First-principles data

## AgAuAl2S4 (P3m1, No. 156), (3+3) SL
DFT-r2SCAN results
remark: doubtful
hole mass (harmonic mean over directions): 1.506 m_e

## Co2AgSn (P4/mmm, No. 123)
DFT-PBEsol results
density of states within about 0.4 eV of the Fermi level: 1.118 states/eV per atom
spin polarisation near the Fermi level: -49.33 %
highest zone-centre vibration of the computed cell: 244.8 cm⁻¹
largest spin moment on one atom: 0.640 μB
magnetocrystalline anisotropy per volume (positive for an easy axis): -1.565 MJ/m³
orbital moment of the most magnetic element: 0.042 μB

## NbWFe2Co8 (P-4m2, No. 115), (1+1) SL
LDA (VWN) results
density of states within about 0.4 eV of the Fermi level: 1.346 states/eV per atom
spin polarisation near the Fermi level: -47.50 %
largest spin moment on one atom: 2.459 μB

## PuGaSn (P6/mmm, No. 191), (1+1) SL
PET-OMat-S (machine-learned potential) results
formation energy: -0.31 eV per atom